Simulation summary

1. Ta2IrAl3 (space group P63/mmc), (10-10) surface, 13.3 Å film: r²SCAN E_vac − E_F 4.0 eV
2. Al₃Cu₂Ni (space group P4/mmm), (101) surface plane, film 11.2 angstroms in thickness: vdW-DF3-opt1 E_vac − E_F 4.4 eV
3. SnZr₂ (space group Pnma), (100) surface plane, film 5.9 angstroms in thickness: HISS E_vac − E_F 3.9 eV
4. InSnSb (space group P3m1), (11-20) surface, 10.7 Å film: r²SCAN E_vac − E_F 4.2 eV